DFT results

## gas-phase reaction Ti(CH3)2Cp2 → Ti(CH3)2Cp + Cp
RPBE//PBE0-D3(BJ) results
remark: not checked against measurements
enthalpy of reaction at 298 K: 247.4 kJ/mol

## gas-phase reaction WO2HBr → WO2 + HBr
ωB97M(2)//PBE0-D3(BJ) results
remark: not checked against measurements
enthalpy of reaction at 298 K: 379.3 kJ/mol